First-principles data

## Sm<sub>2</sub>Zr<sub>2</sub>O<sub>7</sub> (samarium zirconate) (space group Fd-3m), (110)-oriented surface
r²SCAN results
adsorption energy of whole CH4 in the try's functional: -0.39 eV